Calculated properties

[r2SCAN+SOC] MgIn5Se8 (space group I-4m2), neutral In vacancy (4-fold site), 28-atom cell: DOS within ~0.4 eV of EF = 0.497 states/eV per atom
[r2SCAN+D3(BJ)] trigonal HfPt₄Se₉Te (space group P3m1), neutral Te-on-Se antisite (Te_Se) (site 4 of 9), periodic cell with 45 atoms: DOS within ~0.4 eV of EF = 0.216 states/eV per atom